DFT results

DFT (PBEsol) predicts that NpN (001) (Fm-3m, no. 225) (film thickness 4.8 Å) has a density of states within about 0.2 eV of the Fermi level of 3.012 states/eV per atom and a spin polarisation near the Fermi level of 96.41 %.
r2SCAN+D3(BJ) gives an isolated sheet of ZrTiSe2Te2 (P2/m, no. 10) (N = 3 layers) a density of states within about 0.2 eV of the Fermi level of 0.222 states/eV per atom.
DFT (PBEsol) predicts that LaRuGe (100) (P4/nmm, no. 129) (film thickness 12.9 Å) has a density of states within about 0.2 eV of the Fermi level of 0.830 states/eV per atom.
mBEEF gives an isolated sheet of PtSnNb2S8 (Pm, no. 6) (N = 2 layers) a density of states within about 0.2 eV of the Fermi level of 0.333 states/eV per atom.
r2SCAN meta-GGA predicts that BaRuPtO6 (P312, no. 149) has a density of states within about 0.2 eV of the Fermi level of 0.363 states/eV per atom, a spin polarisation near the Fermi level of 98.72 % and a largest spin moment on one atom of 1.307 μB.
DFT-LDA predicts that YPdBC (P4/nmm) has a density of states within about 0.2 eV of the Fermi level of 0.206 states/eV per atom.
SOGGA gives VPd5Au2 (I4/mmm) a density of states within about 0.2 eV of the Fermi level of 0.793 states/eV per atom.
DFT (PBEsol) gives Ti5Cr (Cmmm, no. 65) a density of states within about 0.2 eV of the Fermi level of 1.298 states/eV per atom.
r2SCAN meta-GGA predicts that USiS (100) (P4/nmm, no. 129) (film thickness 3.7 Å) has a density of states within about 0.2 eV of the Fermi level of 0.600 states/eV per atom, a spin polarisation near the Fermi level of 70.67 % and a largest spin moment on one atom of 2.461 μB.
DFT (PBEsol) gives a (001) film of MgZr (about 10 Å thick ({100} on the underlying cubic axes)) a density of states within about 0.2 eV of the Fermi level of 1.395 states/eV per atom.
r2SCAN meta-GGA predicts that Au3Ge2 (100) (P-1, no. 2) (film thickness 4.9 Å) (remark: doubtful) has a density of states within about 0.2 eV of the Fermi level of 0.373 states/eV per atom.
r2SCAN meta-GGA predicts that FePtCu2 (110) (P4mm, no. 99) (film thickness 5.7 Å) has a density of states within about 0.2 eV of the Fermi level of 0.598 states/eV per atom, a spin polarisation near the Fermi level of -42.26 % and a largest spin moment on one atom of 3.263 μB.
DFT (PBEsol) gives Ti8Al (I4/mmm) a density of states within about 0.2 eV of the Fermi level of 1.210 states/eV per atom, a shear modulus (Hill average) of 49.37 GPa, a Young's modulus (Hill average) of 129.8 GPa, an elastic constant C11 of 194.1 GPa, an elastic constant C12 of 63.08 GPa and an elastic constant C13 of 97.49 GPa.
HISS gives Ir2Cu3 (10-11) (R-3m, no. 166) (film thickness 4.6 Å) a density of states within about 0.2 eV of the Fermi level of 0.543 states/eV per atom.
DFT-LDA gives Ca5Ag4Zn (101) (P4/mmm, no. 123) (film thickness 7.2 Å) a density of states within about 0.2 eV of the Fermi level of 0.629 states/eV per atom.
BLYP gives the (10-10) surface of Cr2Mn (P-3m1) (10.2 Å film) a density of states within about 0.2 eV of the Fermi level of 1.398 states/eV per atom.